the Al adatom on Al/Cu-terminated C2/m CuAl(100), ideal cut, lowest-energy termination, cell with β = 125° by r2SCAN + transition-state theory with r2SCAN vibrations (remark: this method missed its lab check on pure metals' adatoms; a lower path may exist; this ideal face wouldn't be stable in equilibrium) → log10 of the single-defect diffusivity transverse to [0-10] in cm² s⁻¹ at 300 °C -10.4, decimal logarithm of the thickness-weighted surface mass diffusivity δD in cm³/s at 100 °C, across [0-10], in the stoichiometric crystal -28.1, decimal logarithm of the thickness-weighted surface mass diffusivity δD in cm³/s at 300 °C, across [0-10], in the stoichiometric crystal -21.3, decimal logarithm of the thickness-weighted surface mass diffusivity δD in cm³/s at 400 °C, across [0-10], in the stoichiometric crystal -19.5
gas-phase reaction Cu(nacnac)2 → Cu(nacnac) + nacnac, nacnac: N,N'-dimethyl-2,4-pentanediiminato by r2SCAN-D4//PBE0-D3(BJ) (remark: not checked against measurements) → bond dissociation enthalpy at 298 K 270.9 kJ mol⁻¹
β-Ga2O3 (C2/m) with F on 1.67% of the O sites (9.5×10²⁰ cm⁻³), periodic array of neutral dopants, site beside 3 Ga (1 of them tetrahedral), at the undoped r2SCAN lattice, site symmetry m, no spin-orbit coupling by HSE06 on r2SCAN geometries (remark: not checked against measurements; another form is close in energy, and other methods may prefer it) → relative band velocity at EF (doped/undoped, with the dopant-array band-folding correction) 1.02, retained spectral weight (unfolded band, Fermi surface) 98 %, relative F weight in the band's Fermi-surface states 0.7 %, pre-doping band weight on the replaced atom at EF 0.9 %
isolated Mo adatom on a pseudomorphic Ru monolayer on Rh(111) by r2SCAN+rVV10 (remark: not checked against measurements; the program warned about an electronic state; the slab's magnetism may be an artefact; the added element's arrangement is assumed) → Ed (hopping, easiest direction) 0.500 eV